According to r²SCAN+rVV10 with HSE06 band edges, 1L-MoTeSe/1L-W0.75Mo0.25Se2 (remark: this method failed a lab check: barrier for holes) has a valence band offset Ev(Mo0.25W0.75Se2) − Ev(MoTeSe) of 0.388 eV. According to r²SCAN+rVV10 with HSE06 band edges, 1L-In2Se3-tet/1L-GeI2 (remark: this method failed a lab check: barrier for holes) has a valence band offset Ev(GeI2) − Ev(In2Se3-tet) of -0.768 eV.